imidazole adsorbed on TiN(111), with a full layer of O in the places of the next N, coverage 1.08 per nm², intact by r2SCAN+rVV10 (remark: an idealized termination; a bond of the surface opens) -> deformation energy of the surface 1.38 eV, deformation energy of the adsorbate 0.06 eV, interaction energy of the deformed adsorbate and surface -2.38 eV, nonlocal dispersion term of the adsorption energy -0.16 eV